DFT results

Crystal & Space group & Method & Sommerfeld constant γ [mJ/(mol K²)] \\
\hline
Ti4CN3 & Pm-3m & PBEsol with the coupling to phonons & 10.20 \\
TiCd2 & P6/mmm & PBEsol with the coupling to phonons & 11.82 \\
Zr5NbC5 & C2/m & PBEsol with the coupling to phonons & 10.38 \\
MnRu2 & Cmcm & PBEsol with the coupling to phonons & 10.09 \\